Calculated properties

With r²SCAN + spin-orbit coupling, we obtain for Y2MnNi4Ge3 (P-4m2) an orbital moments (spins along c, Mn) of 0.015 μB and an orbital moments (spins along a, Mn) of 0.014 μB.
Calculations on B4 O12 Sc3 Y1 (P-1) with DFT (r2SCAN) yield an electron polaron mass of 5.1 m_e.
Calculations on Al7 Fe5 Sc1 (Imm2) with r²SCAN + spin-orbit coupling yield an orbital moments (spins along c, Sc) of -0.007 μB and an orbital moments (spins along a, Sc) of -0.014 μB.
Calculations on Au1 Pt1 Zn4 (C2/m) with DFT (r2SCAN) yield a field gradient Vzz (Pt) of 8.73 ×10²¹ V/m², a field gradient's asymmetry (Pt) of 0.10, a field gradient Vzz (Au) of 11.0 ×10²¹ V/m², a field gradient's asymmetry (Au) of 0.64, a quadrupole coupling size (Au) of 145 MHz and a highest NQR line (Au) of 77.3 MHz.
Calculations on Ir4 Ti11 Zn9 (Cmmm) with DFT (r2SCAN) yield a field gradient Vzz (Ir) of -19.5 ×10²¹ V/m², a field gradient's asymmetry (Ir) of 0.43, a quadrupole coupling size (Ir) of 385 MHz and a highest NQR line (Ir) of 198 MHz.
With DFT (r2SCAN), we obtain for the 193Ir Mössbauer spectrum of RhIrIn4 (P4/mmm) a quadrupole splitting (Ir) of -0.10 mm/s, a field gradient Vzz (Ir) of -0.64 ×10²¹ V/m² and a field gradient's asymmetry (Ir) of 0.00.
With r²SCAN + spin-orbit coupling, we obtain for Fe1 Ni5 (C2/m) a magnetic anisotropy field of 0.66 T.
Calculations on Al1 La3 O1 (Cmcm) with r²SCAN+rVV10 yield a nearest neighbours (La–O) of 2.58 Å and a nearest neighbours (La–Al) of 3.22 Å.
Calculations on the 193Ir Mössbauer spectrum of AuSnIrSe3 (Cmcm) with DFT (r2SCAN) yield a quadrupole splitting (Ir) of 2.27 mm/s, a field gradient Vzz (Ir) of 13.6 ×10²¹ V/m² and a field gradient's asymmetry (Ir) of 0.72.
With DFT (r2SCAN), we obtain for the 193Ir Mössbauer spectrum of Ir4 Sc1 Sn6 (I-42m) a quadrupole splitting (Ir) of -0.74 mm/s, a field gradient Vzz (Ir) of -4.38 ×10²¹ V/m² and a field gradient's asymmetry (Ir) of 0.74.
Calculations on Ba6IrS2I3 (C2/m) with r²SCAN+rVV10 yield a volume of 38 Å³/atom.
Calculations on Cu3 O4 Ti1 (C2/m) with r²SCAN+U yield an electrons per atom (filled shells, Cu 3d) of 9.5, a band centre from the valence band top (filled shells, Cu 3d) of -2.73 eV, an electrons per atom (filled shells, Ti 3d) of 1.9, a band centre from the valence band top (filled shells, Ti 3d) of -4.49 eV, an electrons per atom (filled shells, O 2p) of 5.1 and a band centre from the valence band top (filled shells, O 2p) of -4.02 eV.
With DFT (r2SCAN), we obtain for C2 K2 Pd1 (P-3m1) (300 K) a four phonon percent of heat carrying phonons scattering of 11 and a tunnelling percent of conductivity of 3.
Calculations on Cr1 Lu1 O6 Po1 (P-31c) with r²SCAN + spin-orbit coupling yield a magnetic anisotropy constant of 0.18 MJ/m³ and a magnetic anisotropy energy of 0.13 meV per magnetic atom.
With HSE06 + spin-orbit coupling, we obtain for holes in CaZrO3 (Cmcm) a Seebeck coefficient at 300 K (doping 1e+18 per cm³) of 689 μV/K, a Seebeck coefficient at 300 K (doping 1e+19 per cm³) of 492 μV/K, a Seebeck coefficient at 300 K (doping 1e+20 per cm³) of 304 μV/K and a Seebeck coefficient at 300 K (doping 1e+21 per cm³) of 160 μV/K.
With r²SCAN + spin-orbit coupling, we obtain for HfCoIn (Cmcm) an orbital moments (spins along c, Hf) of -0.008 μB, an orbital moments (spins along a, Hf) of -0.007 μB and an orbital moments (spins along a, Co) of 0.052 μB.
With r²SCAN+U, we obtain for Al1 O6 Ti2 V1 (P1) a rms displacement along one axis at 0 K (Al) of 0.043 Å, a rms displacement along one axis at 0 K (Ti) of 0.039 Å, a rms displacement along one axis at 0 K (V) of 0.038 Å and a rms displacement along one axis at 0 K (O) of 0.052 Å.
With r²SCAN + spin-orbit coupling, we obtain for Ca2 Cr1 O6 Ta1 (I4/m) a magnetic anisotropy constant of -0.050 MJ/m³ and a magnetic anisotropy energy of -0.036 meV per magnetic atom.
Calculations on the 197Au Mössbauer spectrum of Au1 Cd2 O6 Pu1 (C2/m) with DFT (r2SCAN) yield a quadrupole splitting (Au) of 1.46 mm/s, a field gradient Vzz (Au) of 13.5 ×10²¹ V/m² and a field gradient's asymmetry (Au) of 0.33.
With r²SCAN with HSE06 band edges, we obtain for a Cl atom occupying an O lattice site in cubic BaZrO3 (at the chemical potential limit most favorable to the defect) (remark: further charges may be stable) a formation energy with Fermi level in mid gap of 0.78 eV.
With r²SCAN+U, we obtain for Mo2Si4O7(PO4)4 (P-1) (at 300 K) a lattice thermal conductivity (a) of 3.8 W/(m K), a lattice thermal conductivity (b) of 1.5 W/(m K) and a lattice thermal conductivity (c) of 1.9 W/(m K).
With HSE06 + spin-orbit coupling, we obtain for SnGeTe2 (Pnma) a undoped conductivity over relaxation time (300 K) of 0.00034 ×10¹⁸ per Ω m s, a undoped conductivity over relaxation time (600 K) of 0.084 ×10¹⁸ per Ω m s and a undoped conductivity over relaxation time (900 K) of 0.67 ×10¹⁸ per Ω m s.
With r²SCAN with HSE06 band edges, we obtain for interstitial O in Ba2SrTeO6 (R-3) a classical barrier to nonradiative capture (hole capture at charge -2) of 1.19 eV.
With HSE06 + spin-orbit coupling, we obtain for electrons in Bi4SnTe7 (P-3m1) a Seebeck coefficient at 900 K (doping 1e+18 per cm³) of -21 μV/K and a Seebeck coefficient at 900 K (doping 1e+19 per cm³) of -34 μV/K.